Within PBEsol, PbSeTeZn (R3m) (lattice fixed to that of HgZnSeTe) is found to have a lowest optical phonon frequency at Γ (imaginary shown as negative) of -42.89 cm⁻¹.
InGaAlAs3 (Cc) was studied in GFN1-xTB (tight binding), where its lowest optical phonon frequency at Γ (imaginary shown as negative) equals 20.21 cm⁻¹.
Within PET-MAD-S 1.6 (machine-learned potential), CdTe₃Zn₂ (Cmc2₁) is found to have a lowest optical phonon frequency at Γ (imaginary shown as negative) of 29.60 cm⁻¹, a mean phonon thermal conductivity κ_ph at a temperature of 300 K of 6.040 W/mK and a lattice thermal conductivity (κ_xx + κ_yy + κ_zz)/3 at 300 K with one isotope per element of 6.178 W/mK.
CGeSn₂ (P6₃mc) was studied in r²SCAN, where its lowest optical phonon frequency at Γ (imaginary shown as negative) equals 40.07 cm⁻¹.
AuBaO₂ (P6₃/mmc) (+1.12% [0001]/[112̄0] shear strain) was studied in r²SCAN, where its lowest optical phonon frequency at Γ (imaginary shown as negative) equals 25.06 cm⁻¹.
AgC₂Cs (P4/mmm) was studied in r²SCAN, where its lowest optical phonon frequency at Γ (imaginary shown as negative) equals 29.97 cm⁻¹.
Within r²SCAN, CsO₆TaTe (P312) is found to have a lowest optical phonon frequency at Γ (imaginary shown as negative) of 52.77 cm⁻¹, an average electronic part of the relative permittivity of 3.132, an isotropically averaged refractive index n(λ → ∞) of 1.770 and an optical birefringence (extraordinary minus ordinary) of -0.289.
Within HISS, CrB-type vanadium monoboride is found to have a lowest optical phonon frequency at Γ (imaginary shown as negative) of 256.1 cm⁻¹.